Calculated properties

According to DFT-PBEsol, K2GeI4 (space group I4/mmm, no. 139) has a shear modulus (Hill average) of 6.51 GPa, a Young's modulus (Hill average) of 17.12 GPa, an elastic constant C11 of 38.44 GPa, an elastic constant C12 of 3.43 GPa and an elastic constant C13 of 6.64 GPa.

At the DFT-PBEsol level, Cs2RhF6 (space group P-3m1, no. 164) shows an energy of formation of -2.24 eV/atom.

According to SCAN, TaP (space group I41md, no. 109) (-3% biaxial strain in the (100) plane) has an energy relative to the unstrained cell of 32.34 meV/atom and a mean in-plane stress, positive in tension of -11.18 GPa.

According to DFT-HSE06, MgSiO3 post-perovskite (space group Cmcm) (+1.2% uniaxial strain along [100]) has a computed smallest direct gap of 6.915 eV, an energy relative to the unstrained cell of 2.076 meV/atom and a uniaxial stress, positive in tension of 7.143 GPa. Measurements on unstrained MgSiO3 (enstatite, Pbca) find a band gap of 8.8 eV (300 K, normal-incidence specular reflectance).